Calculated properties

r2SCAN+rVV10 gives the clean TiC(100) surface with an adsorbed Nb_5 cluster (most stable of the structures adsorbed flat) a minimum Nb-Nb interatomic distance in the cluster of 2.39 Å, a d_min to surface C of 2.03 Å, a cluster charge by Bader (QTAIM) partitioning of 2.01 e, a net Hirshfeld spin moment of the cluster of 1.5 Bohr magnetons and a cluster–support adhesion energy, E_adh (gas-phase cluster fixed in the adsorbed geometry as reference, positive for binding) of 15.02 eV.

harmonic transition-state theory on RPBE//rev-vdW-DF2 predicts that the surface reaction HCHO* → HCO* + H* on the (0001) face of ruthenium at an initial methylcyclopentadienyl (MeCp) coverage of 1.9 nm⁻² (periodic surface cell of 1.59 square nanometres) (remark: any barrier to entering the layer is left out) has a log10 of the reactive sticking probability at 300 °C, assuming no blocking by the layer of -0.1.

HSE06 on r2SCAN+rVV10 geometries gives wurtzite AlN with 16.7% Zn and 16.7% Hf on the cation sublattice ((0001) film biaxially strained by +3%, one Al32Zn8Hf8N48 SQS, P reversal in 48 f.u., lowest path found, path unconstrained) a calculated bandgap (at the transition state) of 2.9 eV.

rev-vdW-DF2 gives single Ca atom on freestanding monolayer 1H-TaS2 with an O_S substitutional defect in the upper face (adsorption from the upper side, relaxed) a QTAIM charge of Ca of 1.51 e, a Hirshfeld moment on Ca of 0.00 Bohr magnetons, a M_tot of 0.0 Bohr magnetons, a r_min(Ca–O) of 2.12 Å, a r_min(Ca–S) of 2.66 Å and a r_min(Ca–Ta) of 3.36 Å.

r2SCAN+rVV10 predicts that the etch step Cl2(g) → Cl (on 1 Al) + Cl (on 1 O) (Cl2 breaking its Cl-Cl bond) on pristine (1-102) facet of α-Al2O3 (lateral cell size: 1.22 nm²) (remark: so low a frequency is only rough) has a lower bound on the magnitude of the TS imaginary frequency of 117 cm-1.

ωB97X-D3(BJ) predicts that the product complex of the gas-phase ligand exchange WH3Cl3 + SiH4 → WH4Cl2 + SiH3Cl (singlet) has a W–Cl separation for the bond that undergoes scission in the reaction of 2.68 Å, a MBO of the W–Cl bond that breaks in the reaction of 0.35, a Si–H separation for the bond that undergoes scission in the reaction of 2.55 Å, a MBO of the Si–H bond that breaks in the reaction of 0.03, a W–H distance (bond formed in the reaction) of 1.67 Å and a W-H MBO (bond formed on reaction) of 0.92.

r2SCAN+rVV10 predicts that an F atom (in F4Ta; bonded to Ta, and to Si of the surface) of reacted TaF5 (split into F4Ta (on Si) and F (on Si)) on clean (010)-oriented NiSi surface (Pnma convention, b shorter than a and c) (surface coverage 0.89 nm⁻²) (remark: the thin slab distorts; the surface is metastable, as it has a lower form; other products may be lower) has an interatomic distance between bonded F and Ta atoms of 2.16 Å, an adsorbate–surface F–Si bond length of 1.74 Å and a height along the surface normal, measured from the adsorbate-free slab's topmost heavy atom of 1.6 Å.

rev-vdW-DF2//r2SCAN+rVV10 gives the reaction O-H* + O-Ti(OiPr)3* → (O)2Ti(OiPr)2* + iPrOH (later ligand exchange; following O-H* + Ti(OiPr)4 → O-Ti(OiPr)3* + iPrOH; the grafted Ti is bonded to two O of the surface) on hydroxylated monoclinic HfO2(-111) with 2.3 terminal and 2.3 bridging OH/nm² (1.31 nm² simulation cell) (remark: not checked against measurements) an E_rxn to fully separated products of 2.69 eV, a reaction energy to separated products at the most favorable site found of 2.25 eV, a surface reaction energy excluding product desorption of 1.42 eV and a desorption energy of the gas-phase product of 1.27 eV.

HSE06 on r2SCAN+rVV10 geometries predicts that C-doped 2H-MoS2 (P63/mmc) with 2.08% of S sites substituted (7.7×10²⁰ cm⁻³) (layered bulk crystal, periodic neutral dopants, pristine r2SCAN+rVV10 cell, no SOC) (remark: not checked against measurements; other states lie between the host-like edges) has a calculated ΔE_g on doping (host-like band edges) of 0.246 eV and a calculated HOMO–LUMO gap of the doped supercell over the sampled k-points of 1.001 eV.

G0W0@ωB97X-D3(BJ)//ωB97X-D3(BJ) gives gaseous Al(OH)2 (name: dihydroxoaluminium) (remark: not checked against measurements) an IE of occupied level 7, numbered from the top with degenerate levels merged of 16.6 eV, an IE of occupied level 8, numbered from the top with degenerate levels merged of 17.9 eV and an IE of occupied level 9, numbered from the top with degenerate levels merged of 30.6 eV.

r2SCAN ΔSCF on HSE06 geometries gives an O atom (bonded to 1 Si at 1.58 Å and 1 Al at 1.77 Å with an angle of 148°; 3.0 Å from the defect's centre; 0.2 Å into the amorphous Al2O3 from the interface) at a Si dangling bond (backed by two Si and one O) with P in place of the Si (charge -2; 0.5 Å into the Si from the interface) in a stack of Al2O3/Si(001) (remark: atoms' shifts narrowly missed their lab check; one small model of the interface; includes a wider rearrangement of the stack; the defect has rebonded away from its first site) an O 1s chemical shift relative to the same atom in the absence of the defect of -1.99 eV.

rev-vdW-DF2 gives the band of the O-H stretch of hydrogen-bonded OH bonded to Si (one mode per cell) at the reacting site before the step O-Ru(EtCp)* + N2H4 → O-Ru(NHNH2)* + EtCpH (earlier: Ru(EtCp)(dmpd) binds at O-H and loses dmpd as Hdmpd; dmpd = 2,4-dimethylpentadienyl) on α-cristobalite SiO2(101) surface with 4.9 single silanol groups per nm² (slab model with a cell area of 1.6 nm²) (remark: not checked against measurements) an IR intensity per cell from the dynamic dipole normal to the surface of 24 km/mol.

HSE06 on r2SCAN+rVV10 geometries gives polar orthorhombic (Pca21) HfO2 with Ce on 12.5% of the cation sites ((111) film at -2% biaxial strain, one quasi-random Hf28Ce4O64 cell, uniform polarization reversal with the polar and spacer layers swapping roles) a calculated bandgap (at the transition state) of 4.1 eV.

r2SCAN+rVV10 gives monoclinic (P21/c) HfO2 with Al on 3.12% of the cation sites, Y on 3.12% of the cation sites and compensating vacancies on 1.56% of the O sites (stress-free, one quasi-random Hf30AlYO63 cell) a monoclinic angle β of 99.4 degrees and a volume per cation of 34.21 Å³.

LAK ΔSCF on r2SCAN geometries gives an In atom (neighbours O at 2.05, 2.05, 2.06 and 2.18 Å; nearest metal In at 3.16 Å; 2.43 Å from the defect) at an O vacancy (charge +2; the missing O was bonded to 4 In; nearest metals In at 2.4 Å, In at 2.4 Å, In at 2.5 Å, In at 2.6 Å and Zn at 3.7 Å) in indium zinc oxide (amorphous, 5 In per 1 Zn) (remark: not checked against measurements; a learned potential made the glass; without the cell's charged background, about 0.2 eV higher per unit of positive charge) an In 3d BE shift vs. mean In BE of the defect-free film of 0.75 eV.

HSE gives a Ga vacancy near the SiO2 interface on both polar faces of Al0.25Ga0.75N (IF 1, metal-face (0001) Al0.25Ga0.75N against SiO2, depth 5.8 Å in Al0.25Ga0.75N, NN: 4 N) (remark: one site in one model; a broken-symmetry spin state; this method missed its lab check) a thermodynamic charge transition level ε(0/-1) referenced to the Al0.25Ga0.75N valence band maximum of 1.06 eV, an energy from the 0/-1 defect transition level up to the Al0.25Ga0.75N CBM of 2.65 eV, an E_t − E_v (0/-1), a-SiO2 of 1.96 eV and a CTL (0/-1) depth below the a-SiO2 CBM of 5.51 eV.

LAK on r2SCAN geometries predicts that In-doped α-Ga2O3 (R-3c) with 6.25% of the Ga sites substituted (2.6×10²¹ cm⁻³) (periodic dopants in the neutral charge state, lattice vectors of the r2SCAN-relaxed undoped host, spin-orbit effects omitted) (remark: not checked against measurements) has a doped-to-undoped conduction band velocity ratio at the filling level for one electron per dopant, corrected for supercell band folding of 1, a retained spectral weight (unfolded conduction band, at the level for 1 electron/dopant) of 98 %, an In character of the conduction band at the Fermi level corresponding to one electron per dopant of 5.8 % and a CB weight on replaced host atom (undoped, at E_F for n = N_dopant) of 3.3 %.

HSE gives H at an interstitial site near the interface between HfO2/SiO2 and strained Si0.75Ge0.25(001) (in-plane lattice parameter of Si) (0.6 Å into the Si0.75Ge0.25 from interface 1, the upper (001) face of Si0.75Ge0.25 against SiO2, bonded to 2 Si at charge +1, bonded to 1 Si at charge -1) (remark: one site in one model) a spin-only total magnetic moment of the supercell, charge state +1 of 0.00 Bohr magnetons, a H–Si bond length, the shortest bond of the H atom, in charge state +1 of 1.624 Å and an IAO-based partial atomic charge on H at total charge +1 of -0.16 e.

HISS gives interstitial silicon near the interface of SiO2 on Si3N4 (in a-Si3N4, 6.6 Å from interface 2, bonded to 4 N when q = +4 and to 1 H + 2 N + 1 Si when q = -2) (remark: one site in one model; includes a wider rearrangement of the stack; its rebonding leaves an atom further out short of a bond; the defect moves or rebonds away from this site; not converged with the cell's size; its depth differs with its charge; the same calculation in HSE06 missed its lab check) a spacing of the (q/q−1) and (q+1/q) charge transition levels, U_eff = ε(q/q−1) − ε(q+1/q), at q = 0 of 1.77 eV.

harmonic transition-state theory on RPBE//rev-vdW-DF2 predicts that the reaction CH3OH* → CH2OH* + H* on Si-terminated ZrSi2(021) (axes c < a < b) has a log10 of the forward rate constant in s⁻¹ at 200 °C of -4.2, a log10 of the forward rate constant in s⁻¹ at 300 °C of -1.4, a log10 of the forward rate constant in s⁻¹ at 400 °C of 0.6, a common logarithm of the rate constant of the back reaction in s⁻¹ per site, at 300 °C and unit coverages of -5.4 and a base-10 logarithm of the reactive sticking coefficient at 300 °C of -16.4.

RPBE on r2SCAN geometries predicts that lanthanum substituting for molybdenum in molybdenum nitride (MoN) (Pnma, #62) (remark: not checked against measurements; the perfect host can distort, which makes this less sure) has a La impurity formation energy, referenced to bulk La and bulk Mo of 1.60 eV.

r2SCAN + a Boltzmann size-effect model gives niobium boride (Nb3B4) (Immm, #71) ((110) single crystal, in-plane transport perpendicular to [1-10], fully diffuse surface scattering (p = 0)) (remark: not checked against measurements; its bulk resistivity comes from a calculation that missed its lab check) an electrical resistivity at T = 295 K for a square cross-section interconnect line with 5 nm width of 34.8 μΩ·cm, an electrical resistivity at T = 295 K for a square cross-section interconnect line with 10 nm width of 23.0 μΩ·cm and an electrical resistivity at T = 295 K for a square cross-section interconnect line with 20 nm width of 16.9 μΩ·cm.

HSE06 on r2SCAN geometries gives an H atom (of a hydroxyl; nearest O at 0.988 and 1.74 Å; its O has In at 2.14 Å (which has 6 O), In at 2.40 Å (5 O)) at an O vacancy holding two H (charge +2; as one H on metal and a hydroxyl; the missing O was bonded to 2 In and 1 Ga; nearest metals Ga at 1.8 Å, In at 2.3 Å, In at 2.4 Å, Zn at 3.4 Å and Zn at 3.7 Å) in amorphous In-Ga-Zn-O (In:Ga:Zn = 5:1:6) (remark: such values missed their lab check, which had only other elements; a learned potential made the glass) a ²H C_Q of 0.222 MHz and an asymmetry parameter of the nuclear quadrupole interaction of 0.07.

r2SCAN+rVV10 gives layered hexagonal (held flat) AlN with Ca on 8.33% of the cation sites and Hf on 8.33% of the cation sites (clamped to the wurtzite phase's (0001) plane at +2% biaxial strain, one quasi-random Al40Ca4Hf4N48 cell) (remark: not checked against measurements) an energy referenced to the wurtzite film of 236.1 meV per formula unit.

r2SCAN+rVV10 predicts that a loss peak (mostly the Si-H stretch of SiH bonded to three Si) in the infrared difference spectrum (after less before, reacting groups only, field normal to the surface, 20 cm-1 line width) of the step Si-H* + MoOCl4 → Si-MoOCl3* + HCl on Si(100)-(2×1), with one H on each dimer atom (1.2 nm² cell) (remark: not checked against measurements; the product may have lower forms) has an IR int. loss (normalized per cell, height-matched single line) of 87 km/mol.

LAK on r2SCAN geometries gives an O atom (bonded to 2 In and 2 Zn; 2.88 Å from the defect) at interstitial H (charge -1; as H on metal; nearest metals Zn at 1.8 Å, In at 2.0 Å, Zn at 2.8 Å, Zn at 3.0 Å and In at 3.0 Å) in indium zinc oxide (amorphous, 1 In per 2 Zn) (remark: such values missed their lab check; a learned potential made the glass; usually not the lowest form at this charge) a ¹⁷O quadrupole coupling C_Q (eQV_zz/h) of 2.64 MHz.

HSE gives Cd on Ga's site in wurtzite GaN (P63mc) (charge 0, spin 1/2, about Cs symmetry, nucleus: Ga with 4 N at 1.93 to 1.94 Å, 1.94 Å from the atom with the most spin, mean of 2 alike) (remark: the isotropic part lacks core polarization) a ⁶⁹Ga A-tensor eigenvalue of least magnitude of -91.3 MHz, a ⁶⁹Ga principal hyperfine coupling constant (second largest in magnitude) of -95.6 MHz and a gallium-69 hyperfine parameter along the principal axis of strongest coupling of -96.1 MHz.

HSE06+rVV10 on r2SCAN+rVV10 geometries predicts that single cadmium adatom on suspended monolayer PtS2 (1T polytype) without defects (remark: not checked against measurements; the highest hop lies on one face, not in the crossing) has a permeation barrier across the sheet, referenced to the landing site of 3.32 eV.

RPBE on r2SCAN+rVV10 geometries gives an orthorhombic (Pca2_1) Hf0.5Zr0.5O2(001) ferroelectric capacitor with Ti-terminated TiN(111) electrodes at zero bias (8 cation planes thick, ordered alloy, rock-salt TiN strained to fit the film, abrupt single-domain model, polarization counted from cubic fluorite, with W in place of the metal of the electrode's first plane at its top interface) (remark: not checked against measurements) an interface-averaged electron Schottky barrier in the up-polarized state minus that in the down-polarized state of 0.39 eV and a net energy change on reversing the polarization from down to up of -1.59 J/m².

r2SCAN+rVV10 on rev-vdW-DF2 geometries gives an ordered monolayer of the amine C10H6F17N (R-NH2 → RNH2*, R = 1H,1H,2H,2H-perfluorodecyl) on clean Al(111) (3.63 molecules/nm², 1 per cell) (remark: not checked against measurements; a thicker slab binds a little more weakly) an energy of reaction per attached molecule starting from the unfunctionalised substrate and the gas (negative if downhill) of -1.61 eV.

harmonic transition-state theory on rev-vdW-DF2 gives the reaction Mo(cyclo[CCHCHCHCH])CpCl2* → MoCpCl2* + cyclo[CCHCHCHCH]* on Mo(110) (remark: this method missed its lab check on barriers; an adsorbate's ring lies on the surface, and has nearly left its metal) a log10 of the forward rate constant in s⁻¹ at 200 °C of 2.3, a log10 of the forward rate constant in s⁻¹ at 300 °C of 4.1 and a log10 of the forward rate constant in s⁻¹ at 400 °C of 5.4.

PBEsol on r2SCAN geometries predicts that an extra Rh atom in amorphous SiO2 of ordinary density, built by bond switching (charge 0, mean over cells' lowest sites) (remark: not checked against measurements; the glass is a bond-switching model) has an E_sol vs. bulk Rh of 4.25 eV and a solution energy relative to a free rhodium atom of -2.43 eV.